Simulation summary

- the transition state of the gas-phase ligand exchange W(CH3)3Br2 + Al(CH3)3 → W(CH3)4Br + Al(CH3)2Br, doublet path, step 1 of 2: ωB97X-D3(BJ) W-Br distance (bond that the reaction breaks) 2.52 Å, W-Br Mayer bond order (bond that the reaction breaks) 0.83, Al-C distance (bond that the reaction breaks) 1.98 Å, Al-C Mayer bond order (bond that the reaction breaks) 0.98, W-C distance (bond that the reaction forms) 3.50 Å, W-C Mayer bond order (bond that the reaction forms) 0.10
- vapor-phase conversion of W(CH3)3Br2 and Al(CH3)3 into W(CH3)4Br and Al(CH3)2Br by exchange of ligands: ωB97X-D3(BJ) W-Br distance (reacting bond in the first reactant) 2.45 Å, W-Br Mayer bond order (reacting bond in the first reactant) 1.05, Hirshfeld charge on the W in the first reactant 0.54 e, Al-C distance (reacting bond in the second reactant) 1.96 Å, Al-C Mayer bond order (reacting bond in the second reactant) 1.05, Hirshfeld charge on the Al in the second reactant 0.59 e